Crystal & Symmetry & System & Theory & Remark & Result \\
\hline
clean α-Al$_2$O$_3$(0001) surface & - & band of the antisymmetric N-C stretch of CH3 bonded to N (the lower in wavenumber of 2 such; one mode per cell) at the reacting site after the step SiMe2(NMe2)2 → SiMe2(NMe2)* + NMe2*, 1.4 nm² cell & PBEsol & such values missed their lab check in r2SCAN+rVV10; other bonds also changed, which the equation doesn't show; the product may have lower forms & harmonic frequency ω 1017 1/cm \\
zinc-blende CdTe & F-43m & In on Cd's site next to interstitial H, charge 0, C3v symmetry, local vibrational mode: the highest of 3, mainly a stretch of In-H & PBEsol at r2SCAN's lattice & - & harmonic wavenumber for a supercell of 64 lattice sites with single-k-point sampling 1522 1/cm \\
a-InGaZnO$_4$ (6.9 OH/nm²) & - & loss peak (mostly the antisymmetric deformation of CH3 bonded to C) in the infrared difference spectrum (after less before, reacting groups only, field normal to the surface, 20 cm-1 line width) of the step O-H* + O-ZnEt* → (O)2Zn* + C2H6 (earlier: ZnEt2 binds at O-H and loses Et as C2H6), 1.2 nm² cell & r2SCAN+rVV10 & such values missed their lab check in r2SCAN+rVV10; one small patch, and a learned potential made the glass; the product may have lower forms & harmonic frequency ω 1485 1/cm \\
zinc-blende ZnS(110) with 1 ML of H$_2$S (one per surface Zn), one-third dissociated into SH and H & - & band of the antisymmetric Hf-Cl stretch of Cl bonded to Hf (one mode per cell) at the reacting site after the step S-H* + HfCl4 → S-HfCl3* + HCl, 1.2 nm² cell & r2SCAN+rVV10 & the product may have lower forms & harmonic frequency ω 343 1/cm; ω$_{harm}$ (D in place of H) 343 1/cm \\
bare Mo(110) surface & - & gain peak (mostly the bend of CH bonded to two C and O) in the infrared difference spectrum (after less before, reacting groups only, field normal to the surface, 20 cm-1 line width) of the step AlMe2(OiPr) → AlMe(OiPr)* + Me*, 1.1 nm² cell & r2SCAN+rVV10 & such values missed their lab check in r2SCAN+rVV10; the product may have lower forms & harmonic frequency ω 1346 1/cm \\
bare Cu(111) surface & - & band of the antisymmetric Cu-O stretch of O bonded to three Cu (2 modes per cell) at the reacting site after the step RuO4 → RuO3* + O*, 0.9 nm² cell & PBEsol & such values missed their lab check in r2SCAN+rVV10; the product may have lower forms & intensity-weighted mean harmonic frequency 425 1/cm \\
Si(100)-2×1 saturated with one OH and one H per dimer (OH groups aligned on one side of the row) & - & band of the bend of SiH bonded to three Si (4 modes per cell) at the reacting site after the step O-H* + O-MoO2Cl* → (O)2MoO2* + HCl (earlier: MoO2Cl2 binds at O-H and loses Cl as HCl), 1.2 nm² cell & r2SCAN+rVV10 & the product may have lower forms & intensity-weighted mean harmonic frequency 616 1/cm; ω$_{harm}$ (D in place of H) 455 1/cm \\
cubic calcium fluoride & - & substitutional O on the F site paired with interstitial F, charge -1, C3v symmetry, local vibrational mode: the highest of 3, shared by the defect's O and F & r2SCAN & - & harmonic frequency ω 474 1/cm; harmonic vibrational frequency with ¹⁸O substituted for ¹⁶O at the defect O atom 457 1/cm; harmonic wavenumber (⁴⁴Ca in place of ⁴⁰Ca at a Ca 2.32 Å from the defect's O) 473 cm-1 \\
zinc-blende aluminum arsenide & - & substitutional C on the As site paired with substitutional Si on the Al site, charge 0, C3v symmetry, local vibrational mode: the 2nd highest of 5 found about its light atoms, 2-fold degenerate & HSE06 at r2SCAN's lattice & further local modes may be missing & harmonic wavenumber for a supercell of 64 lattice sites with single-k-point sampling 566 1/cm \\
diamond-cubic germanium & Fd$\bar{3}$m & C substitutional paired with a N substitutional, at the measured lattice, charge -3, C1 symmetry, local vibrational mode: the 2nd highest of 5, an asymmetric Ge-C-Ge stretch & PBEsol & - & harmonic wavenumber for a supercell of 64 lattice sites with single-k-point sampling 575 1/cm \\
zirconium silicate & I4$_1$/amd & substitutional P on the Si site paired with H in an interstitial position, charge -2, C1 symmetry, local vibrational mode: the highest of 2, mainly a stretch of P-H & HSE06 at r2SCAN's lattice & the structure may be metastable in r2SCAN & harmonic frequency ω 2598 1/cm \\
4H-SiC & P63mc & B on Si's site next to Sc on Si's site, 4H polytype, charge 0, C1 symmetry, local vibrational mode: the 2nd highest of 3, mostly of atoms other than the defect's B, in a phonon gap & RPBE at r2SCAN's lattice & its lab check passed, but had no case like this & harmonic frequency ω 670 1/cm \\
monoclinic ZrO2 & P21/c & C on O's site next to Sr on Zr's site, charge -2, at a 4-fold site of O, C1 symmetry, local vibrational mode: the only one, an asymmetric Zr-C-Zr stretch & PBEsol at r2SCAN's lattice & its lab check passed, but had no case like this; the structure may be metastable in r2SCAN & harmonic frequency ω 859 1/cm \\
bare Ru(0001) surface & - & gain peak (mostly the rock of CH3 bonded to C) in the infrared difference spectrum (after less before, reacting groups only, field normal to the surface, 20 cm-1 line width) of the step SiH3(NiPr2) → SiH3* + NiPr2*, 1.0 nm² cell & r2SCAN+rVV10 & such values missed their lab check in r2SCAN+rVV10; the product may have lower forms & harmonic frequency ω 1132 1/cm \\
hydroxylated monoclinic HfO2(-111), with 2.3 terminal OH and 2.3 bridging OH per nm² & - & band of the C-C stretch of CH3 bonded to C (mixed with the C-C stretch of CH2 bonded to C and Si; one mode per cell) at the reacting site after the step O-H* + Si(nPr)Cl3 → O-Si(nPr)Cl2* + HCl, 1.3 nm² cell & PBEsol & such values missed their lab check in r2SCAN+rVV10; the product may have lower forms & harmonic frequency ω 1031 1/cm \\
α-cristobalite SiO2(101) with 4.9 single silanols per nm² & - & band of the antisymmetric Si-O stretch of O bonded to two Si (one mode per cell) at the reacting site before the step O-SiMe3* + InMe3 → O-InMe2* + SiMe4 (earlier: SiMe3(NMe2) binds at O-H and loses NMe2 as HNMe2), 1.6 nm² cell & r2SCAN+rVV10 & such values missed their lab check in r2SCAN+rVV10 & harmonic frequency ω 1085 1/cm; ω$_{harm}$ (D in place of H) 1085 1/cm \\
β-Si$_3$N$_4$(0001) covered with NH$_2$ (6.0 nm⁻²) and NH (6.0 nm⁻²) & - & band of the antisymmetric deformation of CH3 bonded to N (mixed with the antisymmetric deformation of CH3 bonded to C; scissor of CH2 bonded to C and N; 5 modes per cell) at the reacting site before the step N-Hf(NH2)(NEtMe)2* + NH3 → N-Hf(NH2)2(NEtMe)* + HNEtMe (earlier: Hf(NEtMe)4 binds at N-H and loses NEtMe as HNEtMe, then NH3 replaces the grafted group's NEtMe with NH2, releasing HNEtMe), 1.5 nm² cell & r2SCAN+rVV10 & such values missed their lab check in r2SCAN+rVV10 & intensity-weighted mean harmonic frequency 1482 1/cm; ω$_{harm}$ (D in place of H) 1066 1/cm \\
wurtzite aluminum nitride & P6$_3$mc & vacancy on the N sublattice paired with H in an interstitial position, charge -2, Cs symmetry, local vibrational mode: the highest of 3 & PBEsol at r2SCAN's lattice & - & harmonic frequency ω 2021 1/cm \\
diamond (carbon) & - & As substitutional paired with interstitial C, charge +2, C1 but nearly Cs symmetry, local vibrational mode: the highest of 3 found about its light atoms, mainly a stretch of C-C & r2SCAN & - & harmonic frequency ω 1865 1/cm; vibrational frequency in the harmonic approximation with the defect's C labelled as ¹³C rather than ¹²C 1828 1/cm; harmonic frequency with one ¹²C atom 1.30 Å from the defect's C replaced by ¹³C 1836 1/cm \\
clean (001) surface of Si$_{0.75}$Ge$_{0.25}$, 2×1-reconstructed & - & band of the wag of PH2 bonded to Si (one mode per cell) at the reacting site after the step PH3(g) → PH2* + H* (at the two atoms of one dimer (bare Si and bare Si)), 2.4 nm² cell & PBEsol & the product may have lower forms & harmonic frequency ω 607 1/cm \\
2H-WS2 & P63/mmc & vacancy of W next to interstitial H, 2H polytype, at the measured lattice, charge 0, Cs symmetry, local vibrational mode: the highest of 3, mainly a stretch of S-H & r2SCAN & - & harmonic frequency ω 2574 1/cm; harmonic LVM frequency ω after D-for-H substitution at the defect 1847 1/cm; harmonic wavenumber ω for ³⁴S labelling of a single ³²S site at a distance of 1.35 Å from the defect H atom 2572 1/cm \\
2H-WSe2 & P63/mmc & O on Se's site next to a vacancy of W, 2H polytype, at the measured lattice, charge -2, C1 but nearly Cs symmetry, local vibrational mode: the highest of 3 & HSE06 & the ground state's spin is unsure & harmonic wavenumber for a supercell of 72 lattice sites with single-k-point sampling 620 1/cm \\
A-type lanthanum oxide & - & substitutional Si on the La site, charge -1, Cs symmetry, local vibrational mode: the 2nd highest of 2 & PBEsol at r2SCAN's lattice & its lab check passed, but had no case like this; the structure may be metastable in r2SCAN & harmonic frequency ω 627 1/cm \\
2H-molybdenum disulfide & P6$_3$/mmc & substitutional Se on the S site paired with H in an interstitial position, 2H polytype, at the measured lattice, charge +1, C3v symmetry, local vibrational mode: the 2nd highest of 2, a bend or wag of H across its bond to S, 2-fold degenerate & RPBE & - & harmonic frequency ω 521 1/cm \\
wurtzite gallium nitride & P6$_3$mc & substitutional Mn on the Ga site paired with substitutional P on the N site, charge +2, C3v symmetry, local vibrational mode: the highest of 2, mainly a stretch of Mn-P, in a phonon gap & HSE06 at r2SCAN's lattice & its lab check passed, but had no case like this & harmonic frequency ω 443 1/cm \\
otherwise clean Si0.25Ge0.75(001)-2×1 & - & loss peak (mostly the Si-H stretch of SiH bonded to three Ge) in the infrared difference spectrum (after less before, reacting groups only, field normal to the surface, 20 cm-1 line width) of the step H* + H* → H2(g) (at neighbouring atoms of two dimers in one row (Si-H and Si-H)), 2.5 nm² cell & r2SCAN+rVV10 & the product may have lower forms & harmonic frequency ω 2140 1/cm \\
hydroxylated bixbyite Y$_2$O$_3$(111) slab carrying 3.1 bridge-bonded OH per nm² & - & band of the O-H stretch of OH bonded to three Y (2 modes per cell) at the reacting site before the step O-H* + MoO2Cl2 → O-MoO2Cl* + HCl, 1.9 nm² cell & rev-vdW-DF2 & such values missed their lab check in r2SCAN+rVV10 & intensity-weighted mean harmonic frequency 3687 1/cm \\
bare Ir(111) & - & band of the umbrella of CH3 bonded to N (mixed with the antisymmetric deformation of CH3 bonded to Si; 2 modes per cell) at the reacting site after the step SiMe3* → SiMe2* + Me* (earlier: SiMe3(NMe2) dissociates at its bond to NMe2), 1.0 nm² cell & rev-vdW-DF2 & such values missed their lab check in r2SCAN+rVV10; the product may have lower forms & intensity-weighted mean harmonic frequency 1397 1/cm \\
zinc-blende GaAs & F-43m & Ga on As's site next to N on As's site, charge -1, Cs symmetry, local vibrational mode: the 2nd highest of 3 & HSE06 at r2SCAN's lattice & the cell may be too small & harmonic wavenumber for a supercell of 64 lattice sites with single-k-point sampling 458 1/cm \\
ZnTe & F-43m & interstitial H, charge -1, C2v symmetry, local vibrational mode: the 3rd highest of 4, a bend or wag of H across its bonds to Zn and Zn & RPBE at r2SCAN's lattice & - & harmonic wavenumber for a supercell of 64 lattice sites with single-k-point sampling 647 1/cm \\
wurtzite ZnO & P63mc & N on O's site next to interstitial Li, charge 0, Cs symmetry, local vibrational mode: the highest of 6, shared by the defect's Li and N & RPBE at r2SCAN's lattice & its lab check passed, but had no case like this & harmonic frequency ω 660 1/cm \\